amorphous InGaZnO₄ with a low mass density of 4.75 g cm⁻³, O atom (bonded to 2 In and 1 Zn; 3.27 Å from the defect) at interstitial H (charge -1; as H on metal; nearest metals In at 1.7 Å, In at 3.0 Å, Ga at 3.2 Å, In at 3.3 Å and Zn at 3.6 Å) by DFT (r2SCAN) (remark: not checked against measurements; a learned potential made the glass; usually not the lowest form at this charge; without the cell's charged background, about 0.2 eV higher per unit of positive charge; with the core hole its sign may differ) => initial-state chemical shift of the O 1s binding energy from its mean in the defect-free film -0.35 eV, defect-induced initial-state shift in the O 1s binding energy of the same atom -0.06 eV